{"formula": "CeCl4Na", "sg": "P-1, No. 2", "xc": "r2SCAN+U", "E_form [eV per atom]": -2.48}
{"formula": "In6Mn6Y", "sg": "Imm2, No. 44", "xc": "DFT (r2SCAN)", "E_form [eV per atom]": -0.17}
{"formula": "Mg3PdRh", "sg": "Cmcm, No. 63", "xc": "DFT (r2SCAN)", "E_form [eV per atom]": -0.54}
{"formula": "In4Mg5Sn2", "sg": "Pbam, No. 55", "xc": "DFT (r2SCAN)", "E_form [eV per atom]": -0.09}